Simulation summary

- short-circuited MoSi2(110)/wurtzite Al0.86Sc0.14N(0001)/MoSi2(110) capacitor, 8 cation planes thick, ordered alloy with zigzag chains of the rarer cation, tetragonal MoSi2 strained to fit the film, abrupt single-domain model, at the interface that the polarization points away from: r2SCAN+rVV10 (remark: not checked against measurements; the electrode is strained by up to 7.5%; an electrode reconstructed) surface density of contacts between the film's N and the electrode's Si 6.6 per nm², shortest distance from a film nitrogen atom to an electrode silicon atom 1.79 Å, average N(film)–Si(electrode) contact distance 1.85 Å, surface density of contacts between the film's N and the electrode's Mo 4.9 per nm², shortest distance from a film nitrogen atom to an electrode molybdenum atom 2.29 Å, average N(film)–Mo(electrode) contact distance 2.45 Å